Within r2SCAN+rVV10, one Pb atom on free-standing monolayer 1H-WSe2 with two Se vacancies, one in each face and as close as they can be (remark: not checked against measurements) is found to have an activation energy for penetration of the sheet from the site where it lands of 3.57 eV.
a 5-layer stack of MoS2 in AbA CaC BcB AbA BaB stacking (stacking sequence read from the bottom up, capital letters denote anions) was studied in r2SCAN+rVV10 (remark: not checked against measurements), where its interlayer binding energy per van der Waals gap equals 22.19 meV/Å^2, its electrostatic potential difference (vacuum above minus vacuum below) equals 168.0 mV and its out-of-plane 2D polarization (positive upward) equals 1.488 pC/m.
Within harmonic transition-state theory on rev-vdW-DF2, the reaction Ru(C2H5)Cp(CO)2* → Ru(C2H4)Cp(CO)2* + H* on Ru(0001) precovered with 7.5 H per nm² (surface cell area 1.59 nm²) (remark: this method missed its lab check on clean surfaces' barriers; may be too fast, as any rise to the separated fragments isn't counted) is found to have a log10 k_fwd (s⁻¹) at 200 °C of 7.0, a log10 k_fwd (s⁻¹) at 300 °C of 8.0, a log10 k_fwd (s⁻¹) at 400 °C of 8.8 and a log₁₀ of the reaction probability per gas-surface collision at 300 °C, without blocking by the layer of 0.0.
Within optB88-vdW//rev-vdW-DF2, CO overlayer on δ-Ni2Si(100) with Ni termination (Miller indices for b < a < c) (surface cell area 1.05 nm²) (remark: not checked against measurements) is found to have a mean adsorption energy (per adsorbate, negative for favorable adsorption) at a surface density of 1.0 nm⁻² of -1.78 eV, a mean adsorption energy (per adsorbate, negative for favorable adsorption) at a surface density of 3.8 nm⁻² of -1.83 eV, a mean adsorption energy (per adsorbate, negative for favorable adsorption) at a surface density of 5.7 nm⁻² of -1.71 eV, a mean adsorption energy (per adsorbate, negative for favorable adsorption) at a surface density of 7.6 nm⁻² of -1.65 eV, a mean adsorption energy (per adsorbate, negative for favorable adsorption) at a surface density of 8.6 nm⁻² of -1.49 eV and a mean adsorption energy (per adsorbate, negative for favorable adsorption) at a surface density of 9.6 nm⁻² of -1.36 eV.
polar Pca2₁ Hf0.5Zr0.5O2 containing Mg on 3.12% of cation sites together with compensating O-site vacancies on 1.56% of O sites (Zr16Hf15MgO63 SQS supercell, one configuration, matched to the polar phase's (001) plane at -3% biaxial strain, own lowest-energy orientation) was studied in DFT-PBEsol (remark: not checked against measurements), where its energy relative to the polar o-phase (Pca2_1) film equals -58.8 meV per formula unit.
Within LAK on r2SCAN geometries, an In atom (neighbours O at 2.09, 2.12, 2.13, 2.22, 2.41 and 2.56 Å; nearest metal Zn at 3.19 Å; 3.37 Å from the defect) at an O vacancy (charge +2; the missing O was bonded to 1 In, 1 Ga and 2 Zn; nearest metals Zn at 1.6 Å, In at 2.3 Å, Zn at 2.3 Å, Ga at 2.7 Å and In at 3.4 Å) in InGaZnO4 quenched into the amorphous state at 270 K ps⁻¹ (remark: such values missed their lab check, which had only other elements; a learned potential made the glass) is found to have a ¹¹⁵In quadrupole coupling C_Q (eQV_zz/h) of -187 MHz and a quadrupole asymmetry parameter η of 0.76.
Within r2SCAN on r2SCAN+rVV10 geometries, an isolated slab with 8 metal-atom layers built from bulk P42/nmc ZrO2 in the (110) orientation (2 adsorbed H2O per face per 26 Å² surface unit cell, indices based on a 3.6 × 3.6 × 5.2 Å unit cell) (remark: not checked against measurements; sensitive to the arrangement of H) is found to have an absolute difference in E_vac between the top and bottom surfaces of 0.00 eV.
Within transition-state theory on ωB97M-V//r2SCAN+rVV10, the reaction iPrOH → OiPr* + H* (by O-H scission; iPrOH = isopropanol) on amorphous HfO2 surface bearing 6.7 OH groups per nm² (cell footprint 1.19 nm², gas pressure set to 10 Pa) (remark: r2SCAN+rVV10 missed its lab check on sticking probabilities; one patch of a glass that a learned potential made; with estimated vibrations) is found to have a log10 of the rate constant from the adsorbed state in s⁻¹ at 250 °C of 7.0.